Calculations on the reaction O-H* + SnCl4 → O-SnCl3* + HCl (first ligand exchange) on α-cristobalite SiO₂(101) with a single-silanol density of 4.9 nm⁻² (1.63 nm² surface cell) with HSE06-D3(BJ)//r2SCAN+rVV10 with a ωB97M-V cluster correction (remark: r2SCAN+rVV10 missed its lab check on barriers) yield an E(TS) − E(adsorbed reactants) of 0.89 eV, a barrier height measured from the separated reactants of 0.18 eV, a reverse barrier from the adsorbed products of 0.39 eV and an effective barrier with desorption included (largest climb from any state to a later one along the reaction path) of 0.89 eV.